With MACE-MPA-0 (machine-learned potential), we obtain for Lu2S2Te (Immm) a compression modulus of 44 GPa.
With HSE06, we obtain for TiFeNiAl (F-43m) (+4.5% biaxial strain in the (001) plane) (remark: doubtful) a computed band-gap energy of 0.0 eV.